DFT results

1. CuIn3SnP4 (No. 160): HSE06 calculated band gap 0.5 eV
2. NbF4 (Immm): r2SCAN+rVV10 calculated band gap 1.5 eV
3. Zn2HfSe4 (Cccm): HSE06 calculated band gap 1.0 eV
4. EuB2O3F2 (No. 157): HSE06+D3 calculated band gap 4.9 eV